Calculated properties

Na3TaS4 in P-43m was studied in r²SCAN, where its volume per atom equals 41 A^3/atom.
HgPtCl6 in C2/m was studied in MACE-MPA-0+D3(BJ) (machine-learned potential) (remark: without LO-TO splitting), where its highest optical phonon frequency at Γ equals 334 cm^-1.
Within optB88-vdW, PtRh in P-6m2 is found to have a lowest zone-center optical phonon frequency (negative if imaginary) of 82.86 cm^-1.
Within HSE06, CsGaCdBr6 in P312 (on the lattice of CsScCdBr6) is found to have a calculated energy band gap of 3.6 eV.
Ni3Pb in P63/mmc was studied in EAM (force field) (remark: doubtful: it relaxed to a cell whose proportions differ from the given one's by over 8%), where its bulk modulus B0 equals 95 GPa.
Co3Sn2Ge2 in Immm was studied in r²SCAN, where its net spin moment equals 0.2 μ_B/atom.
Within PBEsol, Ni2Ge in P63/mmc (+0.5% (11-20) biaxial strain) (remark: without LO-TO splitting) is found to have a highest optical phonon frequency at Γ of 300 cm^-1.
Within LDA, rock-salt ZnO in Fm-3m (-1% uniaxial strain along [001]) is found to have a calculated Eg (direct) of 2.664 eV. Experimentally, unstrained ZnO (wurtzite, P63mc) has a band gap of 3.4 eV (300 K).